Calculated properties

harmonic transition-state theory on optB88-vdW//rev-vdW-DF2 run on cleavage of iodine from surface-bound TaI5, with TaI4 and I both staying adsorbed, on TaSi2(10-12) terminated by silicon (remark: the same calculation in rev-vdW-DF2 missed its lab check on barriers; the surface itself rearranges; the saddle has no imaginary mode on a rigid slab; the saddle is mainly another motion than the bond's breaking; further bonds break past the saddle) finished: log10 of the reverse rate constant in s⁻¹ at 300 °C, per site at unit coverages = 0.1
r2SCAN+rVV10 run on free-standing Hf0.5Zr0.5O2 slab (parent phase: monoclinic P21/c, orientation: (-111), cation layers: 8), hafnium and zirconium occupying alternate planes, 4 H2O added to each face of the 44 Å² cell (remark: not checked against measurements; some molecules are loosely bound and turn easily; sensitive to the arrangement of H) finished: average bond length d_avg in cation layer 1 counted from the side where the vacuum level is higher = 2.143 angstrom, average bond length d_avg in cation layer 2 counted from the side where the vacuum level is higher = 2.134 angstrom, average bond length d_avg in cation layer 3 counted from the side where the vacuum level is higher = 2.134 angstrom, average bond length d_avg in cation layer 4 counted from the side where the vacuum level is higher = 2.134 angstrom, average bond length d_avg in cation layer 5 counted from the side where the vacuum level is higher = 2.134 angstrom, average bond length d_avg in cation layer 6 counted from the side where the vacuum level is higher = 2.134 angstrom
r2SCAN-D4//rev-vdW-DF2 run on solid Ta(C8H5F3NO)(OiPr)4 (C8H5F3NO has SMILES [O-]C(=Cc1ccccn1)C(F)(F)F), molecular crystal, space group P21/c, 4 formula units per primitive cell, hypothetical packing copied from the Nb analogue (remark: the same calculation in rev-vdW-DF2 missed its lab check on differences between like compounds) finished: vibrationless sublimation energy Δ_subE at 0 K = 126.4 kJ/mol, enthalpy of sublimation at 298 K, estimated as the static sublimation energy minus 2RT = 121.4 kJ/mol, D4 dispersion correction to the static sublimation energy = 79.9 kJ/mol
rev-vdW-DF2 run on reaction Ta(N(CH3)2)3N* → Ta(N(CH3)2)2N* + N(CH3)2* on N-terminated ε-TaN(10-11) (remark: this method missed its lab check) finished: activation energy from the adsorbed reactant = 0.27 eV
HISS run on monoclinic zirconium oxide (P2_1/c, no. 14), substitutional Hg on the Zr site (Hg_Zr), spin magnetic moments of 0 and 1 μB in charge states +2 and +1, respectively finished: configuration coordinate displacement ΔQ for the +2/+1 transition = 3.02 amu^½ Å, largest shift in atomic position between the relaxed +2 and +1 charge states = 0.18 angstrom
DFT-r2SCAN run on non-crystalline InGaZnO4 formed by cooling at 3 kelvin per picosecond, O atom (bonded to 2 In, 1 Ga and 1 Zn; 2.95 Å from the defect) at an O vacancy holding one H (charge +1; as H on metal; the missing O was bonded to 2 In, 1 Ga and 1 Zn; nearest metals In at 2.1 Å, Zn at 2.2 Å, Ga at 2.2 Å, In at 2.8 Å and Ga at 3.3 Å) (remark: such values missed their lab check; a learned potential made the glass; includes a lasting rearrangement of the glass) finished: C_Q (e²qQ/h) of ¹⁷O = 3.42 MHz, EFG asymmetry parameter η = 0.80
rev-vdW-DF2 run on solid Pd(C9H12F6NO2)2 (C9H12F6NO2 has SMILES COCCN=C(C)CC([O-])(C(F)(F)F)C(F)(F)F), molecular crystal, space group P-1, 1 formula unit per primitive cell finished: mean r(Pd–O) = 2.024 angstrom, mean r(Pd–N) = 2.039 angstrom, shortest non-bonded F...H distance between molecules = 2.43 angstrom, shortest intermolecular hydrogen–hydrogen contact distance = 2.26 angstrom, shortest intermolecular carbon–carbon contact distance = 3.41 angstrom, shortest non-bonded Pd...C distance between molecules = 4.02 angstrom
LAK on r2SCAN geometries run on 3C-SiC (F-43m) at a substitutional B doping level of 4.5×10²⁰/cm³ (0.926% of Si sites), periodic dopants in the neutral charge state, lattice vectors of the r2SCAN-relaxed undoped host, spin-orbit effects omitted (remark: not checked against measurements) finished: p/NA = 1
r2SCAN+rVV10 run on Er-doped rocksalt GaN with 16.7% of the cation sites substituted, unstressed, disorder represented by a single Ga40Er8N48 quasirandom cell finished: Ga effective coordination number = 4.6, average length of bonds to Ga = 2.050 angstrom, Er effective coordination number = 5.7, average length of bonds to Er = 2.338 angstrom, N effective coordination number = 4.5, average length of bonds to N = 2.077 angstrom
DFT-HSE06 run on α-quartz silicon(IV) oxide, pair made of a Si monovacancy and substitutional P on the Si site (V_Si–P_Si), charge 0, spin 1/2, about C1 symmetry, nucleus: O with 1 O at 1.33 Å and 1 Si at 1.69 Å, part of the defect, 1.33 Å from the atom with the most spin finished: p-orbital spin population in the atom's PAW sphere = 0.206 electrons
r2SCAN-D4//PBE0-D3(BJ) run on gas-phase reaction InCl2(NMe2) → InCl(NMe2) + Cl (remark: not checked against measurements) finished: bond dissociation enthalpy, ΔH_298 = 353.8 kJ/mol
transition-state theory on ωB97M-V//r2SCAN+rVV10 run on amorphous HfO2 surface with an OH density of 6.7 nm⁻², reaction [C4H10O3P]H* + Hf(OtBu)4 → [C4H10O3P]Hf(OtBu)3* + tBuOH (Hf(OtBu)4 = tetrakis(tert-butoxo)hafnium) at a full inhibitor layer of butylphosphonic acid (bound by BuPO3H2 + OH* → PC4H10O3* + H2O; 3.3 per nm²), in-plane cell area 1.19 nm², pressure of the gas 10 Pa (remark: not checked against measurements; crowded by its periodic images; one patch of a glass that a learned potential made; with estimated vibrations) finished: lg(r_net / s⁻¹) per site, competing pathways excluded, T = 150 °C = -8.5, lg(r_net / s⁻¹) per site, competing pathways excluded, T = 250 °C = -8.1, lg(r_net / s⁻¹) per site, competing pathways excluded, T = 350 °C = -7.9
PBEsol ΔSCF on r2SCAN+rVV10 geometries run on Ru(0001) with 1 ML of H in fcc sites, surface Ru atom (bonded to 2 H and 9 Ru; level with the adsorbate-free surface's top heavy atom; one of 2 alike) beside reacted NH2 (turned into NH3 (with H from the slab, on Ru)), areal coverage of 0.99 per square nanometer (remark: other products may be lower) finished: Fermi-referenced Ru 3d5/2 XPS binding energy calibrated to a single measured peak = 279.72 eV, ΔBE(Ru 3d5/2) vs. the substrate peak = -0.28 eV
rev-vdW-DF2 run on solid Mo(C5H5)(CF3)(CO)3 (CF3 has SMILES F[C-](F)F), molecular crystal, space group P1, 1 formula unit per primitive cell (remark: this method missed its lab check on differences between like compounds; this functional's sublimation energies depend on the pseudopotentials) finished: vibrationless sublimation energy Δ_subE at 0 K = 94.7 kJ/mol, molar enthalpy of sublimation at T = 298 K = 89.7 kJ/mol, E(unrelaxed isolated molecule) − E(crystal per molecule) = 97.0 kJ/mol, energy change upon gas-phase geometry optimization of a molecule extracted from the crystal = -2.3 kJ/mol
optB88-vdW//rev-vdW-DF2 run on the reaction N2H4* → 2 NH2* on Rh(111) precovered with 4.0 NH per nm², 1.01 nm² cell (remark: the same calculation in rev-vdW-DF2 missed its lab check on clean surfaces' barriers; any barrier to entering the layer is left out) finished: energy of the activated complex relative to the reactant in the gas phase = -0.79 eV
ωB97X-D3(BJ) run on gaseous GaH(NEtMe)⁻, singlet, anion of: (ethylmethylamido)hydridogallium finished: charge on the Ga atom from Hirshfeld population analysis (HPA) = -0.25 e, Hirshfeld charge on the terminal H atom bonded to the central Ga = -0.26 e, net charge on the NEtMe moiety from Hirshfeld population analysis = -0.49 e
rev-vdW-DF2 run on gaseous Ag(C9H27Si4)(C11H20N2) (C9H27Si4 has SMILES C[Si](C)(C)[Si-]([Si](C)(C)C)[Si](C)(C)C, C11H20N2 has SMILES CC(C)(C)n1[c-][n+](C(C)(C)C)cc1), from the crystal with space group P21/c, 4 formula units per primitive cell finished: net dipole moment = 9.75 D, mean r(Ag–C) = 2.149 angstrom, mean r(Ag–Si) = 2.397 angstrom
ωB97M-V//ωB97X-D3(BJ) run on gas-phase dissociative ionization e⁻ + GeHEt → GeH + C2H5⁺ + 2 e⁻ (remark: not checked against measurements) finished: 0 K thermochemical limit for the reaction = 10.51 eV
PBE0-D3(BJ)//ωB97X-D3(BJ) run on electron-impact ion-pair formation from gas-phase TeH(SH) giving Te(SH)⁺ and H⁻ (remark: not checked against measurements; a ground state's spin is unsure) finished: 0 K thermochemical limit for the reaction = 10.41 eV
B2GP-PLYP-D3(BJ)//ωB97X-D3(BJ) run on gas-phase dissociative ionization e⁻ + MoCpBr2 → MoBr2⁺ + Cp + 2 e⁻ (remark: not checked against measurements) finished: 0 K thermochemical limit for the reaction = 12.34 eV
rev-vdW-DF2 run on gaseous InC11H29OSi2, the monomer of In2(CH2SiMe3)4(OiPr)2 (CH2SiMe3 has SMILES C[Si](C)(C)[CH2-]), from the crystal with space group P-1, 2 formula units per primitive cell finished: net dipole moment = 2.28 D
transition-state theory on optB88-vdW//r2SCAN+rVV10 (no better than guessing on published processes) run on TiN(111) bearing a full monolayer of O on the next N sites, one third of them capped with H, vs. amorphous SiO2 at 4.1 OH/nm², initial uptake of (cyclopentadienyl)tris(dimethylamido)hafnium with no inhibitor, p_precursor = 10 Pa (remark: r2SCAN+rVV10 missed its lab check on sticking probabilities; first steps on ideal surfaces, not a film's selectivity; one patch of a glass that a learned potential made; the slab has a lower form; this approach missed its lab check on selectivity; uptake on oxidised TiN may be too high) finished: log₁₀ of the uptake selectivity ratio, oxidized TiN over SiO2, at 150 °C = 0.0, log₁₀ of the uptake selectivity ratio, oxidized TiN over SiO2, at 250 °C = 0.0, log₁₀ of the uptake selectivity ratio, oxidized TiN over SiO2, at 350 °C = 0.0
RPBE-D3//r2SCAN+rVV10 run on AlMe2(OiPr) adsorbed on Si(100)-(2×1), with one H on each dimer atom, coverage 0.85 per nm², reacted: its O on 1 Si, its Al on 1 Si, inserted into a surface bond, and in the surface 1 Si-Si bond opened (remark: not checked against measurements; counts from the monomer, though the vapour can be largely dimers; other products may be lower) finished: reactive adsorption energy from the gas (negative if exothermic) = -0.79 eV
r2SCAN-D4//ωB97X-D3(BJ) run on reaction InBr3(py)(g) + e⁻ → InBr2(py)(g) + Br⁻(g), py: pyridine (remark: not checked against measurements) finished: 0 K thermochemical limit for the reaction = 0.11 eV